Relaxed structures from a DFT study of Si on S's site in free-standing monolayer GaS

They can include metastable forms and reference structures, such as a clean host or a free molecule. Learned potentials proposed many of the starting structures, and made any amorphous part.

A slab (Ga72S71Si, net moment 2 μB), relaxed in r2SCAN+rVV10:
144
Lattice="21.4627 0 0 -10.7314 18.5873 0 0 0 21" pbc="T T F"
S 3.583 2.071 8.207
S 7.161 2.066 8.18
S 10.738 2.064 8.178
S 14.315 2.062 8.184
S 17.894 2.052 8.224
S -1.773 5.16 8.23
S 1.796 5.175 8.185
S 5.372 5.165 8.177
S 8.952 5.162 8.171
S 12.53 5.16 8.178
S 16.109 5.157 8.199
S -3.571 8.255 8.189
S 0.001 8.26 8.196
S 3.58 8.272 8.167
S 7.161 8.262 8.163
S 10.741 8.259 8.168
S 14.318 8.257 8.18
S -5.362 11.356 8.183
S -1.791 11.359 8.185
S 1.784 11.361 8.177
S 5.363 11.362 8.16
S 8.947 11.358 8.164
S 12.526 11.356 8.175
S -7.153 14.455 8.185
S -3.583 14.461 8.187
S -0.006 14.459 8.18
S 3.571 14.458 8.176
S 7.147 14.452 8.167
S 10.734 14.456 8.182
S 8.934 17.547 8.186
S -8.946 17.555 8.215
S -5.377 17.562 8.203
S -1.795 17.557 8.185
S 1.785 17.555 8.182
S 5.364 17.553 8.193
S 0.044 2.049 8.289
Ga 3.59 6.211 9.248
Ga 7.163 6.199 9.243
Ga 10.738 6.196 9.246
Ga 5.373 9.3 9.236
Ga 8.949 9.293 9.238
Ga 12.525 9.292 9.248
Ga 3.578 12.39 9.245
Ga 7.154 12.385 9.236
Ga 10.734 12.387 9.246
Ga 8.935 15.475 9.249
Ga 3.571 0.01 9.288
Ga 7.151 0.006 9.265
Ga 10.727 0 9.256
Ga -1.766 3.082 9.258
Ga 1.844 3.141 9.336
Ga 5.379 3.102 9.262
Ga 8.949 3.099 9.25
Ga 12.523 3.096 9.254
Ga 16.092 3.094 9.272
Ga -3.575 6.2 9.277
Ga 0.028 6.203 9.284
Ga 14.312 6.195 9.258
Ga -5.361 9.292 9.258
Ga -1.787 9.297 9.265
Ga 1.796 9.299 9.255
Ga -7.152 12.39 9.255
Ga -3.578 12.395 9.259
Ga -0.002 12.394 9.255
Ga -8.94 15.482 9.268
Ga -5.371 15.492 9.267
Ga -1.793 15.492 9.259
Ga 1.783 15.489 9.254
Ga 5.363 15.48 9.254
Ga 10.719 18.536 9.324
Ga 3.572 18.585 9.261
Ga 7.156 18.561 9.282
Ga 3.558 0.018 11.724
Ga 7.149 0.007 11.703
Ga 10.723 0 11.693
Ga 5.394 3.109 11.698
Ga 8.952 3.101 11.687
Ga 12.515 3.097 11.691
Ga 16.065 3.096 11.708
Ga 19.599 3.118 11.713
Ga -3.587 6.215 11.713
Ga 0.026 6.21 11.722
Ga 3.612 6.247 11.684
Ga 7.169 6.204 11.68
Ga 10.737 6.197 11.683
Ga 14.306 6.198 11.696
Ga -5.365 9.297 11.696
Ga -1.789 9.304 11.702
Ga 1.798 9.304 11.693
Ga 5.38 9.31 11.672
Ga 8.95 9.292 11.676
Ga 12.523 9.292 11.686
Ga -7.153 12.388 11.693
Ga -3.58 12.398 11.696
Ga -0.003 12.397 11.692
Ga 3.576 12.39 11.683
Ga 7.148 12.374 11.673
Ga 10.733 12.38 11.683
Ga 8.913 15.437 11.685
Ga -5.373 15.493 11.704
Ga -1.795 15.492 11.696
Ga 1.78 15.487 11.691
Ga 5.356 15.473 11.692
Ga 12.521 15.473 11.704
Ga 3.561 18.582 11.698
Ga 7.14 18.556 11.72
Ga 1.834 3.203 11.786
Ga 10.642 18.509 11.773
Si 0.067 2.041 12.84
S 3.634 2.084 12.797
S 7.179 2.072 12.776
S 10.733 2.066 12.767
S 14.288 2.058 12.782
S 17.847 2.05 12.787
S -1.789 5.179 12.784
S 5.385 5.183 12.759
S 8.953 5.168 12.759
S 12.52 5.163 12.765
S 16.093 5.163 12.777
S 1.852 5.279 12.813
S -3.579 8.275 12.785
S 0.002 8.284 12.775
S 3.604 8.303 12.765
S 7.163 8.269 12.751
S 10.735 8.261 12.757
S 14.309 8.262 12.767
S -5.365 11.358 12.77
S -1.791 11.369 12.771
S 1.787 11.368 12.764
S 5.366 11.36 12.757
S 8.941 11.352 12.752
S 12.52 11.352 12.762
S -7.151 14.442 12.78
S 7.129 14.416 12.765
S 10.722 14.438 12.762
S -3.581 14.46 12.773
S -0.006 14.459 12.768
S 3.565 14.451 12.763
S -8.944 17.523 12.792
S 5.338 17.538 12.774
S 8.868 17.45 12.812
S -5.371 17.559 12.776
S -1.793 17.556 12.771
S 1.775 17.55 12.769

A slab (Ga72S71Si, charge +1, net moment 1 μB), relaxed in r2SCAN+rVV10:
144
Lattice="21.4627 0 0 -10.7314 18.5873 0 0 0 21" pbc="T T F"
S 3.651 2.044 8.106
S 1.807 5.239 8.117
S -8.889 17.502 8.109
S 8.886 17.501 8.117
S 17.864 2.037 8.231
S 7.193 2.061 8.194
S 10.742 2.063 8.213
S 14.304 2.062 8.214
S -1.776 5.195 8.23
S 5.373 5.166 8.232
S 8.954 5.164 8.207
S 12.525 5.162 8.216
S 16.107 5.157 8.245
S -3.577 8.267 8.213
S 0.002 8.253 8.249
S 3.591 8.297 8.192
S 7.161 8.264 8.205
S 10.737 8.259 8.213
S 14.312 8.258 8.216
S -5.359 11.352 8.214
S -1.786 11.357 8.215
S 1.786 11.364 8.21
S 5.364 11.361 8.206
S 8.944 11.353 8.207
S 12.525 11.351 8.209
S -7.132 14.426 8.196
S 7.131 14.428 8.196
S -3.572 14.455 8.211
S 0 14.458 8.214
S 3.572 14.458 8.212
S 10.732 14.45 8.235
S -5.371 17.557 8.242
S -1.784 17.551 8.21
S 1.792 17.554 8.216
S 5.373 17.557 8.252
S 0.054 2.034 9.184
Ga 3.556 0.013 9.273
Ga 7.171 0.003 9.288
Ga 14.296 0 9.302
Ga 5.418 3.076 9.271
Ga 8.962 3.103 9.288
Ga 12.515 3.101 9.293
Ga 16.052 3.094 9.314
Ga 19.468 3.216 9.321
Ga 2.197 3.328 9.32
Ga -3.597 6.237 9.312
Ga 0.048 6.195 9.315
Ga 7.176 6.206 9.286
Ga 10.734 6.198 9.29
Ga 14.297 6.203 9.297
Ga 3.594 6.255 9.272
Ga -1.794 9.305 9.3
Ga 1.805 9.311 9.291
Ga 5.383 9.306 9.285
Ga 8.949 9.291 9.288
Ga 12.52 9.291 9.291
Ga 16.092 9.297 9.293
Ga -3.575 12.393 9.291
Ga 0 12.396 9.29
Ga 3.578 12.392 9.287
Ga 7.153 12.372 9.287
Ga 10.734 12.368 9.289
Ga 14.314 12.372 9.29
Ga 8.9 15.447 9.275
Ga -8.897 15.455 9.273
Ga -5.36 15.474 9.289
Ga -1.787 15.489 9.29
Ga 1.785 15.488 9.291
Ga 5.359 15.468 9.294
Ga 10.734 18.118 9.324
Ga 7.179 18.545 9.319
Ga 0.001 18.585 9.291
Si 0.012 2.06 11.453
Ga 3.536 0.025 11.729
Ga 7.162 0.008 11.723
Ga 10.724 -0.002 11.73
Ga 14.288 0 11.737
Ga 5.393 3.083 11.722
Ga 8.951 3.105 11.726
Ga 12.502 3.102 11.732
Ga 2.033 3.291 11.747
Ga 7.173 6.207 11.72
Ga 10.729 6.2 11.729
Ga 14.288 6.208 11.735
Ga 3.594 6.255 11.722
Ga -1.798 9.312 11.735
Ga 1.805 9.313 11.728
Ga 5.382 9.308 11.722
Ga 8.947 9.292 11.728
Ga 12.516 9.294 11.73
Ga 16.085 9.308 11.732
Ga -3.579 12.399 11.73
Ga -0.002 12.398 11.728
Ga 3.577 12.392 11.727
Ga 7.151 12.372 11.725
Ga 10.731 12.371 11.723
Ga 14.307 12.382 11.728
Ga 8.899 15.447 11.726
Ga -8.915 15.474 11.723
Ga -5.369 15.479 11.724
Ga -1.792 15.491 11.728
Ga 1.782 15.488 11.729
Ga 5.357 15.467 11.731
Ga 16.031 3.099 11.757
Ga 19.424 3.242 11.845
Ga 0.026 6.194 11.761
Ga -3.611 6.252 11.755
Ga 10.685 18.283 11.75
Ga 7.169 18.566 11.765
S 7.174 2.067 12.808
S 10.726 2.064 12.806
S 14.271 2.06 12.83
S 5.368 5.167 12.761
S 8.945 5.165 12.805
S 12.514 5.164 12.809
S 16.085 5.171 12.809
S -3.59 8.297 12.828
S 0.003 8.273 12.788
S 3.597 8.3 12.811
S 7.158 8.264 12.803
S 10.732 8.261 12.806
S 14.305 8.266 12.809
S -5.367 11.364 12.806
S -1.789 11.369 12.808
S 1.786 11.368 12.805
S 5.364 11.36 12.804
S 8.943 11.354 12.805
S 12.52 11.356 12.807
S -7.146 14.439 12.81
S 7.131 14.422 12.815
S -3.58 14.463 12.805
S -0.005 14.46 12.804
S 3.568 14.455 12.807
S 10.729 14.454 12.763
S 5.357 17.547 12.791
S -5.387 17.568 12.76
S -1.795 17.554 12.805
S 1.779 17.55 12.809
S 17.804 2.045 12.884
S 3.626 2.067 12.863
S -1.812 5.246 12.881
S 1.835 5.257 12.89
S -8.919 17.514 12.862
S 8.885 17.47 12.894

A slab (Ga72S71Si, charge +1, net moment 1 μB), relaxed in r2SCAN+rVV10:
144
Lattice="21.4627 0 0 -10.7314 18.5873 0 0 0 21" pbc="T T F"
S 0.154 2.034 7.905
S 3.736 2.033 7.876
S 1.787 5.262 8.037
S -8.856 17.472 8.017
S 7.234 2.062 8.095
S 5.387 5.184 8.104
S 8.973 5.169 8.142
S 3.587 8.3 8.136
S 7.163 8.275 8.141
S -7.121 14.408 8.103
S -3.544 14.427 8.148
S 10.721 14.441 8.128
S -5.294 17.515 8.066
S -1.735 17.543 8.143
S 10.79 2.066 8.175
S 12.552 5.162 8.208
S -0.008 8.246 8.219
S 14.326 8.239 8.209
S 10.744 8.259 8.168
S -5.342 11.319 8.179
S -1.778 11.331 8.195
S 12.529 11.342 8.158
S 1.791 11.363 8.178
S 5.368 11.374 8.165
S 8.94 11.358 8.157
S 0.024 14.45 8.178
S 3.591 14.471 8.194
S 7.144 14.46 8.17
S 8.876 17.546 8.191
S 1.829 17.566 8.206
S 14.388 2.08 8.286
S 16.129 5.142 8.302
S -3.554 8.197 8.262
S 5.393 17.585 8.262
S 17.999 2.103 8.415
S -1.764 5.069 8.38
Ga 2.005 3.132 8.924
Ga -10.654 18.546 8.918
Ga 3.653 0.018 9.052
Ga 5.417 3.086 9.114
Ga 8.983 3.104 9.216
Ga 3.591 6.222 9.167
Ga 7.174 6.205 9.199
Ga 10.739 6.199 9.248
Ga 1.802 9.3 9.248
Ga 5.377 9.304 9.226
Ga 8.947 9.292 9.231
Ga -7.138 12.366 9.225
Ga 7.156 12.389 9.242
Ga 10.735 12.374 9.221
Ga -8.91 15.43 9.16
Ga 8.944 15.449 9.236
Ga -5.343 15.467 9.181
Ga -1.77 15.483 9.231
Ga -3.535 18.583 9.173
Ga 10.754 0.002 9.253
Ga 14.317 0.003 9.327
Ga -1.482 2.958 9.295
Ga 12.542 3.106 9.289
Ga 0.041 6.19 9.292
Ga 14.309 6.197 9.316
Ga -1.781 9.287 9.302
Ga 12.523 9.287 9.253
Ga 16.105 9.274 9.285
Ga -3.564 12.376 9.251
Ga 0.007 12.388 9.259
Ga 3.582 12.394 9.252
Ga 1.798 15.491 9.268
Ga 5.373 15.487 9.282
Ga 17.882 0.015 9.378
Ga 16.137 3.116 9.417
Ga 17.894 6.167 9.395
Si -0.353 2.313 11.393
Ga 1.895 3.196 11.35
Ga 3.58 0.039 11.488
Ga 10.661 18.502 11.459
Ga 7.144 0.007 11.611
Ga 5.341 3.089 11.56
Ga 3.58 6.217 11.61
Ga 7.151 6.199 11.635
Ga -5.376 15.498 11.618
Ga 12.516 15.468 11.594
Ga 10.709 0.003 11.691
Ga 8.916 3.105 11.652
Ga 12.457 3.109 11.723
Ga 0.013 6.195 11.738
Ga 10.705 6.206 11.687
Ga -1.796 9.309 11.737
Ga 1.795 9.3 11.687
Ga 5.368 9.294 11.664
Ga 8.934 9.293 11.669
Ga 12.501 9.306 11.691
Ga 16.066 9.331 11.721
Ga -7.166 12.409 11.665
Ga -3.584 12.404 11.689
Ga -0.005 12.396 11.697
Ga 3.572 12.387 11.69
Ga 7.15 12.383 11.681
Ga 10.726 12.385 11.66
Ga 8.927 15.445 11.673
Ga -1.798 15.495 11.669
Ga 1.775 15.487 11.706
Ga 5.353 15.471 11.719
Ga 17.846 -0.002 11.82
Ga 14.255 6.225 11.755
Ga 17.795 6.257 11.827
Ga 3.543 18.582 11.762
Ga 15.984 3.143 11.851
S -8.984 17.621 12.531
S 3.496 2.075 12.588
S -5.421 17.588 12.641
S 7.103 2.068 12.683
Ga 19.463 3.151 12.721
S 1.819 5.103 12.678
S 5.347 5.14 12.66
S 8.912 5.162 12.738
S 3.583 8.249 12.738
S 7.146 8.251 12.735
S 8.943 11.361 12.746
S 12.512 11.38 12.748
S -7.17 14.494 12.713
S -3.603 14.484 12.733
S 10.746 14.468 12.72
S -1.83 17.563 12.734
S 8.989 17.552 12.722
S 10.67 2.066 12.77
S 14.204 2.063 12.848
S 12.469 5.175 12.802
S -3.614 8.335 12.837
S 0.013 8.267 12.789
S 10.712 8.271 12.759
S 14.278 8.297 12.801
S -5.388 11.402 12.77
S -1.797 11.382 12.785
S 1.786 11.357 12.769
S 5.365 11.351 12.755
S 3.564 14.444 12.781
S 7.156 14.445 12.78
S -0.02 14.462 12.766
S 1.747 17.546 12.798
S 5.332 17.52 12.84
S 16.025 5.208 12.904
S -1.85 5.371 13.022
S 17.603 1.992 13.124

A slab (Ga72S71Si, charge +1, net moment 1 μB), relaxed in r2SCAN+rVV10:
144
Lattice="21.4627 0 0 -10.7314 18.5873 0 0 0 21" pbc="T T F"
S 3.622 2.057 8.169
S 7.179 2.061 8.176
S 10.747 2.062 8.185
S 14.318 2.061 8.204
S 1.804 5.202 8.161
S 5.379 5.169 8.177
S 8.956 5.164 8.173
S 12.529 5.161 8.191
S 16.102 5.162 8.224
S -3.571 8.261 8.201
S 0.002 8.265 8.208
S 3.585 8.282 8.176
S 7.163 8.267 8.171
S 10.741 8.262 8.178
S 14.316 8.261 8.194
S -5.359 11.357 8.194
S -1.786 11.355 8.202
S 1.79 11.365 8.193
S 5.369 11.369 8.18
S 8.947 11.362 8.183
S 12.527 11.358 8.188
S -7.147 14.451 8.194
S -3.575 14.456 8.198
S 0.003 14.458 8.194
S 3.582 14.462 8.201
S 7.153 14.46 8.198
S 10.734 14.455 8.209
S -5.361 17.552 8.208
S -1.781 17.552 8.192
S 1.799 17.556 8.205
S 5.373 17.558 8.226
S 0.054 2.067 8.297
S 17.894 2.059 8.322
S -1.781 5.165 8.318
S -8.933 17.547 8.266
S 8.939 17.553 8.259
Ga 3.607 6.224 9.25
Ga 7.173 6.205 9.248
Ga 3.61 0.015 9.287
Ga 7.171 0.004 9.267
Ga 10.735 0.001 9.269
Ga 14.304 0.001 9.293
Ga -1.753 3.086 9.28
Ga 5.408 3.106 9.253
Ga 8.961 3.103 9.253
Ga 12.519 3.1 9.27
Ga 16.053 3.116 9.314
Ga 1.909 3.165 9.252
Ga 0.054 6.226 9.298
Ga 10.735 6.2 9.255
Ga 14.295 6.206 9.277
Ga 17.85 6.231 9.31
Ga -5.367 9.299 9.273
Ga -1.788 9.3 9.284
Ga 1.803 9.306 9.269
Ga 5.381 9.305 9.251
Ga 8.95 9.293 9.252
Ga 12.521 9.293 9.262
Ga -7.149 12.382 9.268
Ga -3.574 12.392 9.273
Ga 0.004 12.395 9.271
Ga 3.583 12.392 9.267
Ga 7.157 12.384 9.262
Ga 10.735 12.375 9.268
Ga 12.534 15.446 9.292
Ga -5.36 15.481 9.277
Ga -1.784 15.489 9.27
Ga 1.788 15.487 9.275
Ga 5.364 15.479 9.287
Ga 8.939 15.45 9.293
Ga 7.138 18.548 9.339
Ga 10.74 18.556 9.3
Ga 3.594 0.014 11.723
Ga 7.167 0.005 11.705
Ga 10.726 0 11.708
Ga 5.429 3.11 11.692
Ga 8.959 3.105 11.692
Ga 12.495 3.101 11.71
Ga 15.994 3.117 11.746
Ga 1.98 3.227 11.705
Ga 0.04 6.22 11.729
Ga 3.623 6.25 11.69
Ga 7.175 6.207 11.686
Ga 10.728 6.202 11.694
Ga 14.279 6.212 11.716
Ga 17.819 6.264 11.743
Ga -1.792 9.304 11.723
Ga 1.802 9.306 11.708
Ga 5.383 9.307 11.689
Ga 8.948 9.288 11.691
Ga 12.515 9.291 11.7
Ga 16.086 9.308 11.713
Ga -3.576 12.394 11.711
Ga 0.002 12.395 11.709
Ga 3.578 12.387 11.706
Ga 7.147 12.365 11.701
Ga 10.732 12.362 11.707
Ga 14.313 12.375 11.708
Ga 8.91 15.401 11.728
Ga 12.542 15.415 11.726
Ga -5.362 15.481 11.715
Ga -1.787 15.489 11.708
Ga 1.781 15.484 11.712
Ga 5.354 15.469 11.728
Ga 3.557 18.584 11.733
Ga 19.498 3.169 11.824
Ga 10.688 18.377 11.805
Ga 7.122 18.545 11.764
Si 0.049 2.066 12.28
S 3.66 2.083 12.795
S 7.189 2.07 12.78
S 10.724 2.065 12.784
S 14.254 2.059 12.824
S 17.783 2.058 12.811
S -1.819 5.229 12.778
S 1.854 5.241 12.808
S 5.388 5.177 12.758
S 8.948 5.167 12.769
S 12.505 5.166 12.784
S 16.066 5.18 12.81
S -3.592 8.301 12.82
S 0.007 8.275 12.794
S 3.602 8.293 12.779
S 7.162 8.264 12.767
S 10.731 8.26 12.774
S 14.301 8.27 12.787
S 8.94 11.345 12.777
S 12.522 11.349 12.783
S -5.364 11.361 12.79
S -1.786 11.365 12.788
S 1.789 11.362 12.784
S 5.365 11.352 12.781
S -7.133 14.426 12.806
S 3.565 14.446 12.791
S 7.126 14.409 12.807
S 10.73 14.425 12.793
S -3.573 14.458 12.787
S -0.004 14.455 12.787
S 8.884 17.448 12.839
S -8.908 17.491 12.792
S 1.774 17.548 12.792
S 5.336 17.535 12.823
S -5.36 17.556 12.781
S -1.789 17.553 12.783

A slab (Ga72S71Si, charge +2), relaxed in HSE06:
144
Lattice="21.5908 0 0 -10.7954 18.6982 0 0 0 21" pbc="T T F"
S 0.205 2.142 7.671
S 1.902 5.346 7.784
S -1.826 5.435 7.851
S 3.744 2.015 7.977
S 0.022 8.428 8.001
S 7.277 2.061 8.129
S 5.457 5.207 8.071
S 7.225 8.346 8.148
S -3.642 8.364 8.076
S 3.653 8.399 8.07
S -1.803 11.482 8.133
S 1.836 11.51 8.142
S 10.851 2.073 8.215
Ga -1.595 3.283 8.172
S 9.027 5.197 8.152
S 12.591 5.184 8.217
S 16.131 5.154 8.168
S 10.796 8.327 8.19
S 14.367 8.327 8.18
S -5.427 11.472 8.182
S 5.437 11.5 8.196
S 9.005 11.472 8.237
S 12.573 11.463 8.229
S -3.604 14.571 8.201
S 0.033 14.589 8.204
S -5.393 17.654 8.209
S -1.759 17.665 8.203
S 14.472 2.076 8.299
S -7.245 14.599 8.273
S 3.661 14.621 8.269
S 10.779 14.6 8.348
S 1.88 17.697 8.297
S 7.247 14.635 8.367
S -9.068 17.73 8.375
S 5.514 17.777 8.441
S 9.028 17.768 8.464
Ga 2.055 3.313 8.876
Ga 0.138 6.331 8.944
Ga 5.469 3.119 9.13
Ga 3.65 6.296 9.063
Ga 17.895 6.309 9.134
Ga -1.803 9.386 9.133
Ga 1.834 9.409 9.137
Ga 7.228 0.007 9.243
Ga 0.02 0.331 9.237
Ga 9.029 3.128 9.237
Ga 7.225 6.254 9.189
Ga 5.431 9.393 9.21
Ga 16.168 9.388 9.22
Ga -3.601 12.486 9.24
Ga 0.012 12.493 9.224
Ga 3.637 0.04 9.258
Ga 10.816 0.007 9.303
S 18.308 2.344 9.325
Ga 12.6 3.122 9.312
Ga 10.782 6.248 9.257
Ga 14.347 6.274 9.265
Ga 9 9.365 9.262
Ga 12.573 9.369 9.269
Ga 3.626 12.503 9.271
Ga 7.215 12.485 9.328
Ga 10.79 12.468 9.341
Ga 14.377 12.487 9.292
Ga -5.391 15.59 9.297
Ga -1.787 15.592 9.271
Ga 1.819 15.6 9.323
Ga 14.418 0.035 9.441
Ga -9.009 15.605 9.411
Ga 5.418 15.618 9.417
Ga 16.002 3.287 9.512
Ga 9.038 15.609 9.483
Ga 7.28 18.556 9.707
Si -0.043 1.636 11.308
Ga 1.884 3.098 11.315
Ga 0.026 6.159 11.393
Ga 3.567 6.196 11.534
Ga 19.504 2.82 11.554
Ga 5.408 3.109 11.597
Ga 17.917 6.22 11.59
Ga -1.804 9.314 11.592
Ga 1.784 9.304 11.598
Ga 3.614 0.009 11.73
Ga 7.199 -0.001 11.707
Ga 8.974 3.123 11.7
Ga 7.184 6.23 11.651
Ga 10.764 6.237 11.719
Ga 14.36 6.248 11.738
Ga 5.381 9.316 11.672
Ga 8.98 9.325 11.727
Ga 12.579 9.338 11.732
Ga 16.193 9.33 11.685
Ga -3.593 12.442 11.703
Ga -0.009 12.435 11.686
Ga 3.576 12.418 11.734
Ga -1.805 15.564 11.733
Ga 12.543 3.115 11.785
Ga 7.172 12.398 11.786
Ga 10.789 12.403 11.804
Ga 14.407 12.422 11.754
Ga -5.386 15.562 11.757
Ga 1.774 15.55 11.784
Ga -0.03 18.691 11.764
Ga 5.35 15.53 11.88
Ga 12.608 15.476 11.868
Ga 3.548 18.689 11.904
Ga 16.023 3.142 11.964
Ga 8.984 15.477 11.957
Ga 7.143 18.563 12.159
S -1.824 4.986 12.294
S 1.732 5.083 12.509
S 3.542 2.137 12.631
S 5.344 5.182 12.644
S -0.027 8.166 12.575
S 7.16 2.089 12.742
S 3.555 8.236 12.661
S -3.571 8.251 12.688
S 1.764 11.341 12.737
S -1.795 11.352 12.723
Ga 10.746 18.503 12.713
S 10.74 2.081 12.816
S 8.957 5.195 12.762
S 12.569 5.209 12.803
S 16.192 5.268 12.843
S 7.165 8.279 12.755
S 10.782 8.299 12.797
S 14.398 8.315 12.782
S -5.371 11.379 12.782
S 5.356 11.356 12.804
S 8.979 11.374 12.846
S 12.609 11.39 12.835
S -3.59 14.508 12.8
S -0.027 14.491 12.802
S -1.829 17.646 12.804
S -5.396 17.666 12.793
S 7.148 14.449 12.922
S -7.148 14.479 12.861
S 3.543 14.467 12.867
S 10.814 14.456 12.949
S 1.736 17.627 12.875
S 14.275 2.073 12.986
S 17.879 2.06 12.958
S -8.849 17.532 13.025
S 5.28 17.575 13.048
S 8.865 17.431 13.329

A slab (Ga72S71Si, charge +2), relaxed in HSE06:
144
Lattice="21.5908 0 0 -10.7954 18.6982 0 0 0 21" pbc="T T F"
S 0.167 2.208 7.748
S 3.784 2.071 7.884
S 1.82 5.342 8.036
S 7.293 2.08 8.147
S 5.438 5.232 8.14
S -8.854 17.56 8.064
S -5.317 17.629 8.117
Ga 0.109 0.059 8.248
S 10.863 2.08 8.246
S 9.038 5.203 8.204
S 7.214 8.334 8.203
S 10.813 8.308 8.239
S 3.621 8.378 8.183
S -5.375 11.388 8.247
S 1.81 11.449 8.244
S 8.995 11.427 8.241
S 12.604 11.403 8.235
S 5.412 11.462 8.239
S -7.176 14.499 8.178
S -3.569 14.52 8.211
S 10.773 14.509 8.204
S -1.735 17.651 8.206
S 12.632 5.191 8.281
S -3.573 8.245 8.322
S -0.007 8.312 8.26
S 14.415 8.286 8.28
S -1.788 11.408 8.259
S 0.032 14.546 8.251
S 3.633 14.575 8.29
S 7.213 14.574 8.295
S 1.856 17.674 8.289
S 14.476 2.09 8.373
S 16.226 5.171 8.373
S 5.465 17.699 8.397
S 18.075 2.09 8.464
S -1.769 5.088 8.459
S 8.993 17.68 8.495
Ga 2.092 3.231 8.936
Ga 3.733 0.08 9.088
Ga 5.479 3.13 9.145
Ga 7.257 0.005 9.223
Ga 3.636 6.289 9.192
Ga 7.231 6.251 9.248
Ga 12.606 15.468 9.237
Ga -5.37 15.567 9.236
Ga 10.825 0.007 9.319
Ga -1.518 2.934 9.252
Ga 9.047 3.13 9.272
Ga 0.064 6.247 9.316
Ga 10.809 6.236 9.311
Ga -5.386 9.328 9.347
Ga 9.006 9.338 9.298
Ga 12.602 9.33 9.32
Ga 1.817 9.368 9.292
Ga 5.421 9.372 9.281
Ga -7.177 12.429 9.29
Ga 10.804 12.414 9.303
Ga -3.585 12.455 9.308
Ga 0.009 12.469 9.319
Ga 3.608 12.476 9.324
Ga 7.203 12.458 9.325
Ga -1.778 15.58 9.29
Ga 1.812 15.589 9.345
Ga 14.4 0.008 9.417
Ga 12.614 3.129 9.362
Ga 14.391 6.236 9.382
Ga -1.79 9.349 9.351
Ga 9.038 15.462 9.395
Ga 5.411 15.582 9.398
Ga 16.213 3.151 9.494
Ga 17.993 6.214 9.456
Ga 17.946 0.078 9.558
Si -0.364 2.257 11.335
Ga 1.866 3.215 11.373
Ga 3.603 0.073 11.542
Ga 5.37 3.121 11.618
Ga 7.178 0.015 11.685
Ga 8.969 3.127 11.734
Ga 7.197 6.234 11.709
Ga 3.607 6.255 11.659
Ga 5.399 9.341 11.744
Ga 12.562 15.502 11.693
Ga -5.414 15.595 11.694
Ga 10.759 0.006 11.782
Ga 12.53 3.132 11.823
Ga 0.032 6.25 11.782
Ga 10.77 6.238 11.776
Ga 14.34 6.261 11.847
Ga 8.988 9.331 11.762
Ga 12.579 9.346 11.784
Ga -1.805 9.366 11.812
Ga 1.806 9.357 11.756
Ga 16.169 9.379 11.81
Ga 7.181 12.428 11.791
Ga 10.79 12.424 11.772
Ga -3.607 12.48 11.771
Ga -0.009 12.471 11.781
Ga 3.587 12.455 11.787
Ga 14.385 12.467 11.755
Ga -1.817 15.591 11.752
Ga 1.774 15.58 11.808
Ga 17.901 6.296 11.911
Ga 8.972 15.465 11.852
Ga 5.369 15.554 11.858
Ga 3.536 18.695 11.876
Ga 17.898 0.011 12.019
Ga 21.388 0 12.011
Ga 16.081 3.166 11.96
S 3.486 2.106 12.617
S -9.059 17.707 12.558
S 7.129 2.087 12.742
Ga 19.606 3.163 12.718
S 1.83 5.121 12.697
S 5.372 5.172 12.715
S -5.484 17.706 12.696
S 8.961 5.193 12.813
S 3.599 8.287 12.794
S 7.184 8.291 12.811
S 10.779 8.312 12.845
S 1.789 11.417 12.844
S 5.385 11.401 12.845
S 8.993 11.408 12.842
S 12.594 11.432 12.838
S -5.416 11.465 12.848
S -0.035 14.548 12.848
S -7.218 14.579 12.785
S -3.638 14.577 12.805
S -1.861 17.673 12.808
S 10.728 2.081 12.853
S 14.295 2.081 12.946
S 12.546 5.207 12.889
S 0.014 8.31 12.85
S 14.371 8.341 12.885
S -3.623 8.376 12.915
S -1.812 11.448 12.856
S 3.567 14.521 12.885
S 7.175 14.494 12.912
S 10.82 14.515 12.861
S 1.735 17.652 12.894
S 16.129 5.242 12.989
S -1.831 5.368 13.047
S 5.319 17.621 12.978
S 8.92 17.568 12.981
S 17.743 2.04 13.252
